{"formula": "bare Ru(0001) slab", "case": "reaction C2H5S* → C2H5* + S* at a full inhibitor layer of ethanethiol (bound by EtSH → C2H5S* + ½ H2; 6.3 per nm²), 1.57 nm² surface unit cell", "xc": "transition-state theory on optB88-vdW//r2SCAN+rVV10", "remark": "r2SCAN+rVV10 missed its lab check on layers' densities and losses; its electronic state is in doubt; the products may lie far above their lowest places", "base-10 logarithm of the reverse rate coefficient in s⁻¹ at 250 °C": 5.5}
{"formula": "substrate-free HfO2 film 5 cation layers thick, cut parallel to the (111) plane of the monoclinic P21/c crystal", "case": "HF coverage of 1 per 49 Å² on each side", "xc": "r2SCAN+rVV10", "remark": "not checked against measurements; sensitive to the arrangement of H", "absolute value of the vacuum-level discontinuity across the film [eV]": 0.00, "ionization energy shift with respect to the bare film (referenced to the bulk band edge, average of both faces) [eV]": 0.37}
{"formula": "gaseous POCl", "case": "name: chlorooxophosphorus", "xc": "ωB97X-D3(BJ)", "net atomic charge of phosphorus in the Hirshfeld scheme [e]": 0.40, "net atomic charge of oxygen in the Hirshfeld scheme [e]": -0.31, "net atomic charge of chlorine in the Hirshfeld scheme [e]": -0.09}
{"formula": "3C-SiC", "sg": "F-43m", "case": "O-vacancy pair (O_C–v_Si), 3C polytype, charge 0, spin 1, about C3v symmetry, nucleus: Si with 4 C at 1.83 to 1.91 Å, 1.83 Å from the atom with the most spin, mean of 6 alike", "xc": "PBEsol on HSE06 geometries", "remark": "the isotropic part lacks core polarization", "isotropic hyperfine constant a(²⁹Si) [MHz]": 7.89, "anisotropic part b of the silicon-29 hyperfine interaction (where A∥ = a + 2b) [MHz]": -0.47}
{"formula": "gas-phase silyl group transfer between SiHCl3 and Si2H6 producing SiH3SiHCl2 and SiH3Cl", "xc": "r2SCAN-D4//ωB97X-D3(BJ)", "remark": "not checked against measurements", "reaction enthalpy ΔHr (298 K) [kJ mol⁻¹]": 10.3}
{"formula": "perovskite SrHfO3 with 6 Ba for Sr in 8 formula units", "case": "one quasi-random cell, stress-free, space group Pmma, pseudocubic axes a ≤ b ≤ c, single domain at 0 K and fixed strain", "xc": "LDA", "remark": "not checked against measurements; its symmetry isn't settled", "dielectric constant along b between fields of ±1 MV/cm": 41.3, "induced polarisation along the b axis at 1 MV/cm [μC/cm2]": 3.57, "energy storage density at 1 MV/cm along b [J/cm³]": 1.78}
{"formula": "gas-phase dissociative electron attachment e⁻ + AlMePh → AlPh⁻ + CH3", "xc": "PBE0-D3(BJ)//ωB97X-D3(BJ)", "remark": "not checked against measurements", "thermochemical onset at 0 K [eV]": 1.56}
{"formula": "the aqueous cleavage of the Si-O bond of SiF3-OSi(OH)F2 (a cluster model of SiO2) by HF with H3O⁺", "case": "3 further explicit waters, etchant at 1 mol/L, its parts already together, associative path", "xc": "ωB97M-V/C-PCM//B3LYP-D4", "remark": "this method missed its lab check", "relative Gibbs energy of the post-reaction complex (25 °C, separated reactants as zero) [kJ mol⁻¹]": 57.4}
{"formula": "gaseous GaH2(NiPr2)", "case": "name: (diisopropylamido)dihydridogallium", "xc": "ωB97M-V//ωB97X-D3(BJ)", "remark": "the ion is at best metastable", "Ga-centred 4p character of the orbital holding the additional electron in the structurally relaxed anion [%]": 62, "Ga-centred 4s character of the orbital holding the additional electron in the structurally relaxed anion [%]": 13, "N-centred 2p character of the orbital holding the additional electron in the structurally relaxed anion [%]": 10, "H-centred 1s character of the orbital holding the additional electron in the structurally relaxed anion [%]": 9, "rms radius of the added electron's orbital at the anion equilibrium geometry [angstrom]": 2.2}
{"formula": "bixbyite In2O3", "sg": "Ia-3", "case": "vacancy-H pair (v_O–H_i), total magnetic moment 1 μB for q = +2 and 0 μB for q = +1, metastable configuration at q = +1", "xc": "r²SCAN", "remark": "one charge is never the lowest (negative U); the pair isn't bound at some charges; the host also self-traps holes; from an extrapolated curve; such barriers missed their lab check, and real ones can be far lower", "Marcus barrier for hole capture in charge state +1 [eV]": 1.23}
{"formula": "the gas-phase reaction TaCl4(NEtMe) → TaCl4 + NEtMe", "xc": "a collision-limit estimate on ωB97M-V//PBE0-D3(BJ)", "remark": "not checked against measurements", "log10 of the upper limit to the high-pressure-limit rate constant (s⁻¹) at 200 °C": -13.2, "log10 of the upper limit to the high-pressure-limit rate constant (s⁻¹) at 300 °C": -7.5, "log10 of the upper limit to the high-pressure-limit rate constant (s⁻¹) at 400 °C": -3.5}
{"formula": "cubic RuAl", "sg": "Pm-3m", "case": "free-standing 1.05 nm thick (110) film, 5 ML, T = 300 K, I ∥ [001]", "xc": "PBEsol on rescaled r2SCAN geometries", "remark": "not checked against measurements; functionals differ widely on its moments", "ballistic conductance per unit width [G₀/nm]": 15.9, "ballistic conductance normalised to cross-sectional area [×10¹⁵ S/m²]": 1.17, "ballistic conductance per unit area normalised by its bulk value": 0.915, "conductivity relative to bulk at the same constant relaxation time": 0.671}
{"formula": "non-crystalline InGaZnO4 formed by cooling at 270 kelvin per picosecond", "case": "O atom (bonded to 2 In, 1 Ga and 1 Zn; 3.02 Å from the defect) at an O vacancy (charge 0; the missing O was bonded to 2 In and 1 Ga; nearest metals Ga at 1.1 Å, In at 2.0 Å, In at 3.0 Å, Zn at 3.2 Å and In at 3.6 Å)", "xc": "LAK on r2SCAN geometries", "remark": "such values missed their lab check; a learned potential made the glass; includes a lasting rearrangement of the glass", "¹⁷O quadrupolar coupling constant C_Q [MHz]": 2.77}
{"formula": "Au2Ga", "sg": "Cmc21", "case": "r2SCAN structure, axes a < c < b", "xc": "PBEsol + Boltzmann transport with a constant mean free path", "remark": "the same calculation in r2SCAN missed its lab check", "ordinary Hall coefficient R0 at 295 K in a weak field parallel to a (negative for electron-like carriers) [×10⁻¹⁰ m³/C]": -2.72, "295 K ordinary Hall coeff. (low field, B along b, − for electrons, + for holes) [×10⁻¹⁰ m³/C]": 5.05, "weak-field ordinary Hall constant at 295 K for a c-axis field (positive if hole-like) [×10⁻¹⁰ m³/C]": 8.59, "ordinary RH at 295 K (low-field limit, directional average, negative if electron-like) [×10⁻¹⁰ m³/C]": 3.64}
{"formula": "nonpolar orthorhombic Pbcn polymorph of HfO2 at cation fractions of 3.12% Lu and 3.12% Nb", "case": "σ = 0, single SQS configuration, Hf30LuNbO64", "xc": "r2SCAN+rVV10", "Bader charge of Lu (average) [e]": 2.23, "Bader charge of Hf (average) [e]": 2.74, "Bader charge of Nb (average) [e]": 2.91, "Bader charge of O (average) [e]": -1.36}
{"formula": "gas-phase DEA reaction CHFCl2 + e⁻ → CHFCl + Cl⁻", "xc": "CCSD(T)//ωB97X-D3(BJ)", "remark": "not checked against measurements", "thermochemical onset at 0 K [eV]": -0.12}